Crystal	Theory	Remark	Result
AlxGa1−xN (x = 0.3125)/AlxGa1−xN (x = 0.4375) heterojunction (substrate: GaN(0001))	HSE06+SOC	-	conduction band offset ΔEc (positive if lower in Al0.3125Ga0.6875N) 0.167 eV; computed Eg(Al0.3125Ga0.6875N) 3.795 eV; computed Eg(Al0.4375Ga0.5625N) 4.003 eV
In0.5625Al0.4375As0.625P0.375/In0.875Ga0.125As0.6875P0.3125 on InP(001)	HSE06+SOC	-	conduction band offset ΔEc (positive if lower in In0.5625Al0.4375As0.625P0.375) -0.609 eV; valence band offset ΔEv (positive if lower in In0.875Ga0.125As0.6875P0.3125) -0.294 eV; computed Eg(In0.5625Al0.4375As0.625P0.375) 1.572 eV; computed Eg(In0.875Ga0.125As0.6875P0.3125) 0.668 eV
CaTiO3/YAlO3 heterojunction (substrate: YAlO3(001))	a dielectric-dependent hybrid+SOC	this method failed a lab check: barrier for electrons	conduction band offset ΔEc (positive if lower in CaTiO3) 3.684 eV
KTaO3/BiGaxSc1−xO3 (x = 0.25) heterojunction (substrate: SrTiO3(001))	a dielectric-dependent hybrid+SOC	this method failed a lab check: barrier for electrons	conduction band offset ΔEc (positive if lower in KTaO3) 0.798 eV
In0.875Ga0.125As/In0.625Al0.3125Ga0.0625As0.5P0.5 on In0.875Ga0.125As(001)	HSE06+SOC	-	conduction band offset ΔEc (positive if lower in In0.875Ga0.125As) 0.615 eV; valence band offset ΔEv (positive if lower in In0.625Al0.3125Ga0.0625As0.5P0.5) 0.210 eV; computed Eg(In0.875Ga0.125As) 0.341 eV; computed Eg(In0.625Al0.3125Ga0.0625As0.5P0.5) 1.166 eV
AlAs1−xPx (x = 0.5)/GaAs heterojunction (substrate: GaAs(110))	HSE06+SOC	-	conduction band offset ΔEc (positive if lower in AlAs0.5P0.5) 0.063 eV; valence band offset ΔEv (positive if lower in GaAs) -0.758 eV; computed Eg(AlAs0.5P0.5) 1.999 eV; computed Eg(GaAs) 1.304 eV
Si1−xGex (x = 0.125)/Ge heterojunction (substrate: Ge(001))	HSE06+SOC	-	conduction band offset ΔEc (positive if lower in Si0.875Ge0.125) 0.673 eV; valence band offset ΔEv (positive if lower in Ge) -0.451 eV; computed Eg(Si0.875Ge0.125) 0.494 eV; computed Eg(Ge) 0.716 eV
MgS/HgxMg1−xS (x = 0.25) heterojunction (substrate: GaAs(001))	HSE06+SOC	-	conduction band offset ΔEc (positive if lower in MgS) -1.024 eV; valence band offset ΔEv (positive if lower in Hg0.25Mg0.75S) -0.631 eV; computed Eg(MgS) 4.534 eV; computed Eg(Hg0.25Mg0.75S) 2.880 eV
CaxPb1−xHfO3 (x = 0.5)/SrTiO3 heterojunction (substrate: GdScO3(001))	a dielectric-dependent hybrid+SOC	this method failed a lab check: barrier for electrons	conduction band offset ΔEc (positive if lower in Ca0.5Pb0.5HfO3) -1.683 eV
BaHfxTi1−xO3 (x = 0.5)/PbZrxHf1−xO3 (x = 0.25) heterojunction (substrate: BaHf0.5Ti0.5O3(001))	a dielectric-dependent hybrid+SOC	this method failed a lab check: barrier for electrons	conduction band offset ΔEc (positive if lower in BaHf0.5Ti0.5O3) 0.170 eV
AlxGa1−xAs (x = 0.3125)/In0.375Ga0.625As0.5625P0.4375 heterojunction (substrate: GaAs(110))	HSE06+SOC	-	conduction band offset ΔEc (positive if lower in Al0.3125Ga0.6875As) -0.301 eV; valence band offset ΔEv (positive if lower in In0.375Ga0.625As0.5625P0.4375) -0.090 eV; computed Eg(Al0.3125Ga0.6875As) 1.719 eV; computed Eg(In0.375Ga0.625As0.5625P0.4375) 1.328 eV
InxAl1−xP (x = 0.3125)/InxAl1−xP (x = 0.1875) heterojunction (substrate: GaP(001))	HSE06+SOC	-	conduction band offset ΔEc (positive if lower in In0.3125Al0.6875P) -0.048 eV; valence band offset ΔEv (positive if lower in In0.1875Al0.8125P) 0.137 eV; computed Eg(In0.3125Al0.6875P) 1.983 eV; computed Eg(In0.1875Al0.8125P) 2.072 eV
In0.1875Al0.125Ga0.6875Sb/In0.8125Ga0.1875As0.4375Sb0.5625 heterojunction (substrate: AlSb(001))	HSE06+SOC	-	conduction band offset ΔEc (positive if lower in In0.1875Al0.125Ga0.6875Sb) -0.578 eV; valence band offset ΔEv (positive if lower in In0.8125Ga0.1875As0.4375Sb0.5625) 0.103 eV; computed Eg(In0.1875Al0.125Ga0.6875Sb) 0.576 eV; computed Eg(In0.8125Ga0.1875As0.4375Sb0.5625) 0.101 eV
MgSe/CdS0.8125Te0.1875 on InP(110)	HSE06+SOC	-	conduction band offset ΔEc (positive if lower in MgSe) -1.160 eV; valence band offset ΔEv (positive if lower in CdS0.8125Te0.1875) -0.871 eV; computed Eg(MgSe) 3.533 eV; computed Eg(CdS0.8125Te0.1875) 1.502 eV
GaAs1−xSbx (x = 0.0625)/AlAs1−xPx (x = 0.4375) heterojunction (substrate: GaAs(001))	HSE06+SOC	-	conduction band offset ΔEc (positive if lower in GaAs0.9375Sb0.0625) -0.066 eV; valence band offset ΔEv (positive if lower in AlAs0.5625P0.4375) 0.846 eV; computed Eg(GaAs0.9375Sb0.0625) 1.133 eV; computed Eg(AlAs0.5625P0.4375) 1.914 eV
InxAl1−xSb (x = 0.0625)/InxGa1−xSb (x = 0.3125) heterojunction (substrate: InAs(001))	HSE06+SOC	-	conduction band offset ΔEc (positive if lower in In0.0625Al0.9375Sb) -0.510 eV; valence band offset ΔEv (positive if lower in In0.3125Ga0.6875Sb) -0.493 eV; computed Eg(In0.0625Al0.9375Sb) 1.366 eV; computed Eg(In0.3125Ga0.6875Sb) 0.362 eV
MgS1−xTex (x = 0.625)/AlSb heterojunction (substrate: AlSb(110))	HSE06+SOC	this method failed a lab check: barrier for electrons	conduction band offset ΔEc (positive if lower in MgS0.375Te0.625) 0.262 eV
GaAs1−xSbx (x = 0.5)/AlAs1−xSbx (x = 0.6875) heterojunction (substrate: In0.625Ga0.375As(001))	HSE06+SOC	-	conduction band offset ΔEc (positive if lower in GaAs0.5Sb0.5) 0.457 eV; valence band offset ΔEv (positive if lower in AlAs0.3125Sb0.6875) 0.264 eV; computed Eg(GaAs0.5Sb0.5) 0.664 eV; computed Eg(AlAs0.3125Sb0.6875) 1.385 eV
KTaO3/La0.5Y0.5Al0.25Sc0.75O3 heterojunction (substrate: PrScO3(001))	a dielectric-dependent hybrid+SOC	this method failed a lab check: barrier for electrons	conduction band offset ΔEc (positive if lower in KTaO3) 2.605 eV
BiLuO3/SrSnO3 heterojunction (substrate: SrSnO3(001))	a dielectric-dependent hybrid+SOC	this method failed a lab check: barrier for electrons	conduction band offset ΔEc (positive if lower in BiLuO3) -0.885 eV
Zn0.5625Mg0.4375Se/ZnSe on GaAs(110)	HSE06+SOC	-	conduction band offset ΔEc (positive if lower in Zn0.5625Mg0.4375Se) -0.190 eV; valence band offset ΔEv (positive if lower in ZnSe) -0.263 eV; computed Eg(Zn0.5625Mg0.4375Se) 2.771 eV; computed Eg(ZnSe) 2.318 eV
Al0.75Ga0.25N/Al0.0625Ga0.9375N on AlN(0001)	HSE06+SOC	-	conduction band offset ΔEc (positive if lower in Al0.75Ga0.25N) -0.887 eV; computed Eg(Al0.75Ga0.25N) 5.042 eV; computed Eg(Al0.0625Ga0.9375N) 3.453 eV
GaAs/AlxGa1−xAs (x = 0.8125) heterojunction (substrate: GaAs(001))	HSE06+SOC	-	conduction band offset ΔEc (positive if lower in GaAs) 0.189 eV; valence band offset ΔEv (positive if lower in Al0.8125Ga0.1875As) 0.474 eV; computed Eg(GaAs) 1.304 eV; computed Eg(Al0.8125Ga0.1875As) 1.967 eV
InP/AlAs1−xSbx (x = 0.625) heterojunction (substrate: InP(001))	HSE06+SOC	-	conduction band offset ΔEc (positive if lower in InP) 0.625 eV; valence band offset ΔEv (positive if lower in AlAs0.375Sb0.625) -0.595 eV; computed Eg(InP) 1.384 eV; computed Eg(AlAs0.375Sb0.625) 1.414 eV